| formula | space group | system | functional | remark | result |
|---|---|---|---|---|---|
| NiGe | C2/m, no. 12 | (001) biaxial strain, ε_∥ = +1.5%, ε_⊥ = 0 | BEEF-vdW | - | density of states N(E) averaged over approximately E_F ± 0.2 eV 0.417 states/eV per atom |
| PdNiSn | P6̄2m, no. 189 | - | r²SCAN | doubtful | density of states N(E) averaged over approximately E_F ± 0.2 eV 0.361 states/eV per atom |
| TaNbPd₄ | Cmmm, no. 65 | biaxial ε_∥ = -2%, (001) plane | HSE | - | density of states N(E) averaged over approximately E_F ± 0.2 eV 0.342 states/eV per atom; E_strained − E_unstrained 19.33 meV/atom; average in-plane stress (tensile positive) -10.24 GPa |
| Zr₂CoNi | Amm2, no. 38 | under uniaxial strain of -1% in the [001] direction | vdW-DF3-opt1 | - | density of states N(E) averaged over approximately E_F ± 0.2 eV 0.852 states/eV per atom; mean magnitude of the group velocity on the Fermi surface 3.045 10⁵ m/s |
| Co2PtAl4 | Imm2 | - | HSE | - | density of states N(E) averaged over approximately E_F ± 0.2 eV 0.242 states/eV per atom |
| AgCu | P4/mmm, no. 123 | under uniaxial strain of +2% in the [100] direction | LAK | - | density of states N(E) averaged over approximately E_F ± 0.2 eV 0.269 states/eV per atom; mean magnitude of the group velocity on the Fermi surface 12.70 10⁵ m/s |
| Ba₂TiTaO₆ | Fm3̄m, no. 225 | P = 4.5 GPa | r²SCAN | - | density of states N(E) averaged over approximately E_F ± 0.2 eV 0.215 states/eV per atom |
| HfFeAl₅ | P4/mmm, no. 123 | biaxial ε_∥ = -2.4%, (110) plane | GGA-PBEsol | doubtful: the average over energy may be far from the value at the Fermi level itself, and can even change the other way | density of states N(E) averaged over approximately E_F ± 0.2 eV 0.386 states/eV per atom |
| CaNi₃Si₂ | P6/mmm, no. 191 | biaxial ε_∥ = +1%, (101̄0) plane | r²SCAN | - | density of states N(E) averaged over approximately E_F ± 0.2 eV 0.602 states/eV per atom; E_strained − E_unstrained 2.236 meV/atom; average in-plane stress (tensile positive) 2.775 GPa |
| Re₃S₅Se | P3m1, no. 156 | - | rev-vdW-DF2 | doubtful: it relaxed to a cell whose proportions differ from the given one's by over 8% | density of states N(E) averaged over approximately E_F ± 0.2 eV 0.926 states/eV per atom |
| K₄Au₄SnGe | C2, no. 5 | keeping the K₄Au₄SnPb lattice | HSE | - | density of states N(E) averaged over approximately E_F ± 0.2 eV 0.193 states/eV per atom |
| Y2AuPd3 | P4mm | - | BEEF-vdW | doubtful | density of states N(E) averaged over approximately E_F ± 0.2 eV 0.417 states/eV per atom |
| GaBr2 | P-3m1 | - | r2SCAN+rVV10 | - | density of states N(E) averaged over approximately E_F ± 0.2 eV 0.732 states/eV per atom; mean magnitude of the group velocity on the Fermi surface 3.119 10⁵ m/s; G_H 9.12 GPa; Young's modulus (Voigt–Reuss–Hill average) 24.31 GPa; total-energy difference E − E_Cm 221.6 meV/atom; Hill-averaged Poisson ratio 0.333 |
| HgGaSe₂ | I4/mcm, no. 140 | P = 4 GPa | r²SCAN | - | density of states N(E) averaged over approximately E_F ± 0.2 eV 0.403 states/eV per atom |
| Ta₄AuC₂As | P6̄m2, no. 187 | biaxial ε_∥ = +0.8%, (0001) plane | r²SCAN | doubtful: the average over energy may be far from the value at the Fermi level itself, and can even change the other way | density of states N(E) averaged over approximately E_F ± 0.2 eV 0.301 states/eV per atom |
| Sc₄RhCu₂In | R3̄m, no. 166 | +3% [0001]/[11̄00] shear strain | r²SCAN | - | density of states N(E) averaged over approximately E_F ± 0.2 eV 0.605 states/eV per atom; E_strained − E_unstrained 1.979 meV/atom; shear stress component 1.175 GPa |